Calculated properties

ScAuAg [#123]
functional: PBEsol
minimum optical phonon frequency ω_min at the Γ point (imaginary modes negative): 73.54 cm-1

Ag2Al2S3Se [#5], phosphorus substituting for sulfur (site 1 of 2), 1 in 12
functional: PBEsol
theoretical largest gap near E_F: 1.261 eV
theoretical HOMO-LUMO energy gap ΔE_HL: 0.000 eV

Zr5RhZn4(110) [#123], 4.7 Å film
functional: HSE06
density of states N(E) averaged over approximately E_F ± 0.2 eV: 0.735 states/eV per atom

K6InTe4Cl [P63mc], Sb substituting for Te (4-fold site), 1 in 8
functional: r2SCAN
theoretical largest gap near E_F: 1.776 eV
theoretical HOMO-LUMO energy gap ΔE_HL: 0.000 eV

MgInVO4 [#74], lead substituting for indium, 1 in 4
functional: PBEsol
substitutional energy: 1.79 eV

Sr2La2CoTe2O12 [#148]
functional: r2SCAN
enthalpy of formation: -2.42 eV/atom

Sc3TeSe [P21/m], (010) surface, 7.8 Å film
functional: r2SCAN
density of states N(E) averaged over approximately E_F ± 0.2 eV: 1.014 states/eV per atom

K2CdSbH [P21/m], (100) surface, 7.1 Å film
functional: LAK
theoretical E_gap: 0.92 eV

Rb2NiF4 [I4/mmm]
functional: r2SCAN
unit-cell parameter a: 4.075 Å
unit cell dimension c: 13.69 Å
measured: a = 4.087, c = 13.71 Å (tetragonal, X-ray powder diffraction)

Sn(110) [#205], 4.2 Å film
functional: LDA
remark: doubtful: it includes the strain energy of another functional's geometry
specific surface energy: 0.60 J/m²
measured: Sn (I41/amd): mean surface energy = 0.685 J/m² (in Sn vapour, wire stretching)

Ba2BiNbO6 [#148]
functional: HSE06
unit-cell parameter a: 6.073 Å
unit cell dimension c: 14.68 Å

Hf2CoNi6(001) [#12], 17.8 Å film
functional: PBEsol
magnetic moment: 0.11 μB/atom

SrRuGe3(100) [#107], 11.1 Å film
functional: r2SCAN+SOC
work function: 3.81 eV

LuAlSi [#63], neutral lutetium antisite on the aluminum site, 36-atom cell
functional: r2SCAN
density of states N(E) averaged over approximately E_F ± 0.4 eV: 0.314 states/eV per atom

BaIr2GaSn [P4/nmm], neutral Sn-on-Ir antisite (4-fold site), 30-atom cell
functional: HSE06
density of states N(E) averaged over approximately E_F ± 0.4 eV: 0.422 states/eV per atom

K2Pd3Se4(110) [#69], 5.5 Å film
functional: HISS
remark: doubtful: it includes the strain energy of another functional's geometry
specific surface energy: 0.68 J/m²